At the PBEsol on r2SCAN geometries level, dissolved Pt in IrO2 (space group P42/mnm) (rich limits set by the pure elements or spontaneous vacancies, ignoring other compounds) (remark: not checked against measurements; this route is in doubt) shows an Ir-rich equilibrium activation enthalpy of interstitial diffusion, with its most stable site as the zero of energy of 5.67 eV and an O-rich equilibrium activation enthalpy of interstitial diffusion, with its most stable site as the zero of energy of 8.33 eV.
At the PBEsol on r2SCAN geometries level, Ti impurity in hafnium carbide (HfC) (space group Fm-3m, cubic) (rich limits set by the pure elements or spontaneous vacancies, ignoring other compounds) (remark: not checked against measurements) shows a Hf-rich equilibrium activation enthalpy of interstitial diffusion, with its most stable site as the zero of energy of 9.20 eV and a C-rich equilibrium activation enthalpy of interstitial diffusion, with its most stable site as the zero of energy of 10.42 eV.
At the RPBE on r2SCAN geometries level, Cr impurity in nickel monosilicide (NiSi) (space group Pnma, orthorhombic) (rich limits set by the pure elements or spontaneous vacancies, ignoring other compounds) (remark: not checked against measurements) shows a Ni-rich equilibrium activation enthalpy of interstitial diffusion, with its most stable site as the zero of energy of 3.29 eV and a Si-rich equilibrium activation enthalpy of interstitial diffusion, with its most stable site as the zero of energy of 3.96 eV.
At the r²SCAN level, Pt impurity in divanadium nitride (V2N) (space group P-31m, trigonal) (rich limits set by the pure elements or spontaneous vacancies, ignoring other compounds) (remark: not checked against measurements) shows a V-rich equilibrium activation enthalpy of interstitial diffusion, with its most stable site as the zero of energy of 4.26 eV and a N-rich equilibrium activation enthalpy of interstitial diffusion, with its most stable site as the zero of energy of 5.82 eV.
At the r²SCAN level, Mn impurity in hafnium (Hf) (space group P6_3/mmc, hexagonal) (remark: this method missed its lab check) shows a Q_int (equilibrium, from the most stable site) of 2.24 eV.
According to optB86b-vdW on r2SCAN geometries, Mn impurity in tantalum nitride (TaN) (space group P-6m2, hexagonal) (rich limits set by the pure elements or spontaneous vacancies, ignoring other compounds) (remark: not checked against measurements) has a Ta-rich equilibrium activation enthalpy of interstitial diffusion, with its most stable site as the zero of energy of 8.83 eV and a N-rich equilibrium activation enthalpy of interstitial diffusion, with its most stable site as the zero of energy of 11.50 eV.
According to PBEsol on r2SCAN geometries, Zn impurity in rhodium silicide (RhSi) (space group Pnma, orthorhombic) (rich limits set by the pure elements or spontaneous vacancies, ignoring other compounds) (remark: not checked against measurements) has a Rh-rich equilibrium activation enthalpy of interstitial diffusion, with its most stable site as the zero of energy of 3.16 eV and a Si-rich equilibrium activation enthalpy of interstitial diffusion, with its most stable site as the zero of energy of 2.61 eV.
According to PBEsol on r2SCAN geometries, dissolved Ru in Ti (space group P63/mmc) (remark: the same calculation in r2SCAN missed its lab check) has a Q_int (equilibrium, from the most stable site) of 1.57 eV.
According to PBEsol on r2SCAN geometries, dissolved Li in Nb (space group Im-3m) (remark: the same calculation in r2SCAN missed its lab check; this route is in doubt) has a Q_int (equilibrium, from the most stable site) of 2.22 eV.